compound, space group, system, method, result
CrPt4, I4/m, -, DFT-r2SCAN, density of states within about 0.4 eV of the Fermi level 1.195 states/eV per atom; spin polarisation near the Fermi level 33.13 %; shear modulus (Hill average) 70.76 GPa; Young's modulus (Hill average) 192.8 GPa; elastic constant C11 327.9 GPa; elastic constant C12 181.5 GPa
Sc16Se15N, Im-3m, -, DFT-PBEsol, density of states within about 0.4 eV of the Fermi level 0.582 states/eV per atom
Cr4VTe8, P-3m1, "substitutional As on the Te site (As_Te) (4-fold site), on 1 of 16 sublattice sites", DFT-r2SCAN, density of states within about 0.4 eV of the Fermi level 0.417 states/eV per atom; spin polarisation near the Fermi level 60.66 %; net spin moment of the cell 25.68 μB; largest spin moment on one atom 3.233 μB
Ta3Sn, Pm-3n, "Mo substituting for Sn, 1 in 8", DFT-PBEsol, density of states within about 0.4 eV of the Fermi level 0.916 states/eV per atom
MnRh2Si, Fm-3m, -, DFT-PBEsol, density of states within about 0.4 eV of the Fermi level 0.545 states/eV per atom; spin polarisation near the Fermi level -9.16 %; largest spin moment on one atom 3.584 μB; magnetocrystalline anisotropy (positive for an easy axis) 0.000 meV/atom; magnetocrystalline anisotropy per volume (positive for an easy axis) 0.000 MJ/m³; orbital moment of the most magnetic element 0.021 μB
Mg2Y3, P4/mmm, "neutral Mg vacancy (V_Mg) (site 1 of 2), 40-site supercell", DFT-PBEsol, density of states within about 0.4 eV of the Fermi level 1.225 states/eV per atom
Hf2VTe6, P-1, "Fe substituting for V, 1 in 4", DFT-HSE06, density of states within about 0.4 eV of the Fermi level 0.234 states/eV per atom; spin polarisation near the Fermi level 35.74 %; net spin moment of the cell 8.869 μB; largest spin moment on one atom 3.551 μB
MoAl4, Cm, "substitutional Bi on the Mo site (Bi_Mo) (11-fold site), on 1 of 6 sublattice sites", DFT-r2SCAN, density of states within about 0.4 eV of the Fermi level 0.299 states/eV per atom
Ba5Ag2Sn, Fmmm, "neutral Ag vacancy (V_Ag) (site 1 of 2), 32-site supercell", DFT-PBEsol, density of states within about 0.4 eV of the Fermi level 0.998 states/eV per atom
Ru7B3, P63mc, "Pt substituting for Ru (site 1 of 3), 1 in 28", DFT-r2SCAN, density of states within about 0.4 eV of the Fermi level 0.822 states/eV per atom
niobium(II) sulfide, P3m1, "substitutional Lu on the Nb site (Lu_Nb), on 1 of 18 sublattice sites", DFT-r2SCAN, density of states within about 0.4 eV of the Fermi level 0.571 states/eV per atom
SrCa2YSe4, P2/m, "neutral Ca-on-Se antisite (Ca_Se) (next to 3 Ca, 2 Sr and 1 Y), 32-site supercell", r2SCAN+D3(BJ), density of states within about 0.4 eV of the Fermi level 0.390 states/eV per atom
Ta4AlC3, P63/mmc, "Mg substituting for Ta (6-fold site), 12.5% Mg", LDA+SOC, density of states within about 0.4 eV of the Fermi level 0.260 states/eV per atom
Ti6CoGa2, P-62m, "Mn substituting for Ti (14-fold site), 8.33% Mn", r2SCAN+rVV10, density of states within about 0.4 eV of the Fermi level 0.923 states/eV per atom; spin polarisation near the Fermi level 5.20 %; largest spin moment on one atom 3.592 μB
Ba4CaSn3O12, Im-3m, "neutral O vacancy (V_O) (next to 1 Ca and 1 Sn), 40-site supercell", DFT-PBEsol, density of states within about 0.4 eV of the Fermi level 0.603 states/eV per atom
V3Ni4Si4, Immm, "neutral Ni vacancy (Vac_Ni), 33-site supercell", DFT-PBEsol, density of states within about 0.4 eV of the Fermi level 0.857 states/eV per atom
A15 Nb3Si, -, "substitutional Sb on the Nb site (Sb_Nb), on 1 of 24 sublattice sites", DFT-HSE06, density of states within about 0.4 eV of the Fermi level 0.615 states/eV per atom
Ba2SrAg, R3m, "neutral Sr vacancy (V_Sr), 28-site supercell", DFT-HSE06, density of states within about 0.4 eV of the Fermi level 1.055 states/eV per atom
MnZnSnSe4, Imma, "substitutional Cu on the Zn site (Cu_Zn), on 1 of 4 sublattice sites", DFT-r2SCAN, density of states within about 0.4 eV of the Fermi level 0.236 states/eV per atom; spin polarisation near the Fermi level 61.84 %; net spin moment of the cell 18.41 μB; largest spin moment on one atom 4.375 μB
La3Pt4Zn4, C2/m, "neutral La interstitial, 33-atom cell", DFT-r2SCAN, density of states within about 0.4 eV of the Fermi level 0.523 states/eV per atom
hexagonal Pd2Ge, P-62m, "substitutional Pb on the Pd site (Pb_Pd) (11-fold site), 16.7% Pb doping", DFT (LDA), density of states within about 0.4 eV of the Fermi level 0.370 states/eV per atom
Ti2AlC, R-3m, "neutral Ti vacancy (V_Ti), 28-site supercell", vdW-DF-C09, density of states within about 0.4 eV of the Fermi level 0.532 states/eV per atom
Hf2AlGe4, P-4m2, "Zn substituting for Al, 12.5% Zn", DFT-r2SCAN, density of states within about 0.4 eV of the Fermi level 0.264 states/eV per atom
TaNbCu2Al2, Amm2, -, r2SCAN+D3(BJ)+SOC, density of states within about 0.4 eV of the Fermi level 0.642 states/eV per atom
HfNb4C3, P6_3/mmc, "substitutional N on the C site (N_C) (site 2 of 2), 16.7% N doping", DFT-PBEsol, density of states within about 0.4 eV of the Fermi level 0.600 states/eV per atom
PdNi2InSb, P3m1, "neutral In-on-Pd antisite (In_Pd), 30-site supercell", DFT-r2SCAN, density of states within about 0.4 eV of the Fermi level 0.470 states/eV per atom
Y6Ga2Al, P-62m, "neutral Y vacancy (V_Y) (11-fold site), 27-site supercell", DFT-HSE06, density of states within about 0.4 eV of the Fermi level 0.821 states/eV per atom
Sr2InAs2, Cc, "neutral In vacancy (V_In), 30-site supercell", DFT-r2SCAN, density of states within about 0.4 eV of the Fermi level 0.169 states/eV per atom
Sr9In3O2, P-3, "substitutional Ga on the In site (Ga_In) (site 1 of 2), on 1 of 9 sublattice sites", DFT-PBEsol, density of states within about 0.4 eV of the Fermi level 0.825 states/eV per atom
Ru2Cl5Br, Amm2, "substitutional S on the Cl site (S_Cl) (site 1 of 3), on 1 of 20 sublattice sites", BEEF-vdW, density of states within about 0.4 eV of the Fermi level 0.739 states/eV per atom
Ti2RhPtCu2Al2, P-4m2, "neutral Al-on-Cu antisite (site 2 of 2), 32-atom cell", DFT-r2SCAN, density of states within about 0.4 eV of the Fermi level 0.467 states/eV per atom
Ca5Cu2Cd, I4/mcm, "neutral Cu vacancy, 32-atom cell", DFT-HSE06, density of states within about 0.4 eV of the Fermi level 0.598 states/eV per atom